Calculated properties

- trigonal InGaSSe (P3m1), free-standing 2D crystal, layer number N = 1: HSE06+D3 calculated smallest direct gap 2.292 eV, hole mass (harmonic mean over directions) 0.294 m_e